| formula | space group | functional | conduction-band density-of-states effective mass [m_0] | 300 K effective density of conduction-band states N_C [cm⁻³] | energy of the next conduction band above the lowest one [eV] | hole effective mass m_p* [m_0] | density of states effective mass of holes [m_0] | effective density of states for holes at T = 300 K [cm⁻³] |
|---|---|---|---|---|---|---|---|---|
| CsNaS2Zn | C2/c | r2SCAN+rVV10 | 0.28 | 3.7e+18 | 0.85 | 1.5 | 1.6 | 5e+19 |
| RbZnInO3 | P21/m | DFT-r2SCAN | 0.36 | 5.4e+18 | 2.01 | 1.9 | 6.2 | 3.9e+20 |